Simulation summary

| compound | system | method | remark | (+1/-1) charge transition level above the VBM of Si0.75Ge0.25 [eV] |
|---|---|---|---|---|
| H interstitial at the SiO2/Si0.75Ge0.25(110) interface (Si0.75Ge0.25 strained to Si) | 1.3 Å into the amorphous SiO2 from interface 1, bonded to 1 O at charge +1, bonded to 1 Si at charge -1 | DFT (r2SCAN) | one site in one model; its rebonding leaves an atom further out short of a bond; the same calculation in HSE06 missed its lab check | 0.14 |